Calculations on the (11-20) surface of Sc2In2S (R-3m) (8.7 Å film) with r²SCAN yield a surface energy per unit area of 0.92 J/m^2.

With GGA-PBEsol, we obtain for the (100) surface of NpOs2Si2 (I4/mmm) (6.2 Å film) a surface energy per unit area of 2.60 J/m^2.

Calculations on the Al3PtTaTi(110) surface (Amm2) (d_slab = 8.2 Å) with HSE (remark: doubtful: it includes the strain energy of another functional's geometry) yield a surface energy per unit area of 2.21 J/m^2.

With r²SCAN, we obtain for the Mo2WTa2(010) surface (Fmm2) (d_slab = 6.8 Å) a surface energy per unit area of 3.02 J/m^2.

With PET-OMat-S (machine-learned potential), we obtain for the Al4AgCo2(11-20) surface (R3m) (d_slab = 5.6 Å) a surface energy per unit area of 1.26 J/m^2.

Calculations on the Ag2SbTe2Se(010) surface (Cmc21) (d_slab = 10.8 Å) with DFT-LDA (remark: doubtful: it includes the strain energy of another functional's geometry) yield a surface energy per unit area of 0.23 J/m^2.

With HSE, we obtain for the Al2MoWN4(11-20) surface (P3m1) (d_slab = 7.5 Å) (remark: doubtful: it includes the strain energy of another functional's geometry) a surface energy per unit area of 1.60 J/m^2.

Calculations on the Ga2PdCaGe(100) surface (I4mm) (d_slab = 8.2 Å) with HSE (remark: doubtful: it includes the strain energy of another functional's geometry) yield a surface energy per unit area of 0.92 J/m^2.

Calculations on the InMnCsCl6(11-20) surface (P312) (d_slab = 6.5 Å) with r²SCAN yield a surface energy per unit area of 0.15 J/m^2.

Calculations on the Nb10Ta(110) surface (C2/m) (d_slab = 9.6 Å) with HSE (remark: doubtful: it includes the strain energy of another functional's geometry) yield a surface energy per unit area of 2.52 J/m^2.

Calculations on the (110) surface of CaC4O4 (I41/amd) (7.3 Å film) with GGA-PBEsol yield a surface energy per unit area of 0.37 J/m^2.

Calculations on the BiRhSr(010) surface (P21/m) (d_slab = 6.8 Å) with r²SCAN yield a surface energy per unit area of 0.92 J/m^2.